Simulation summary

crystal  system  functional  remark  result
LaCl3(10-10)  ligand transfer Cl* + H(Me2amd) → Me2amd* + HCl (Me2amd = N,N'-dimethylacetamidinate), which hands Me2amd to a top La atom (originally bonded to 8 Cl), 1.96 nm² cell  transition-state theory on ωB97M-V//r2SCAN+rVV10  r2SCAN+rVV10 missed its lab check on barriers; a lower path may exist  log10 of the rate of crossing the barrier in s⁻¹ (from the gas at 1 Torr, per free site, 350 °C) -4.1; log10 of the rate constant of crossing the barrier in s⁻¹ (from the adsorbed state, 150 °C) -9.9; log10 of the rate constant of crossing the barrier in s⁻¹ (from the adsorbed state, 250 °C) -5.5; log10 of the rate constant of crossing the barrier in s⁻¹ (from the adsorbed state, 350 °C) -2.5
amorphous InGaZnO_x (In/Ga/Zn molar ratio 2/1/3)  14 O atoms (those within 4 Å of the defect) at an O vacancy holding one H (charge -1; as H on metal; the missing O was bonded to 2 In and 2 Zn; nearest metals Zn at 1.8 Å, Zn at 1.9 Å, In at 2.4 Å, In at 3.1 Å and Zn at 3.5 Å)  DFT (r2SCAN)  not checked against measurements; a learned potential made the glass; the structure isn't a minimum in HSE06; it may ionize in a larger cell; metals trap two of the electrons, and in HSE06 such forms are almost never as stable as charge +1; without the cell's charged background, about 0.2 eV higher per unit of positive charge  mean initial-state O 1s binding-energy shift (relative to the same atoms without the defect) -0.01 eV
non-crystalline Ga2O3  Ga atom (bonded to 4 O; 2.60 Å from the defect) at an O vacancy holding two H (charge 0; as two H on metals; the missing O was bonded to 3 Ga; nearest metals Ga at 1.9 Å, Ga at 2.2 Å, Ga at 2.6 Å, Ga at 2.7 Å and Ga at 2.9 Å)  LAK on r2SCAN geometries  such values missed their lab check; a learned potential made the glass; the sign means little, as η is near 1  quadrupole coupling C_Q of ⁷¹Ga 30.9 MHz
Al(CH3)3* dissociation into Al(CH3)2* and CH3* on Cl-precovered Ru(0001) (5.9 Cl/nm²)  surface cell area 1.02 nm²  RPBE//rev-vdW-DF2  the reactant is unbound in this method, so this means little  activation barrier from the adsorbed reactant 0.08 eV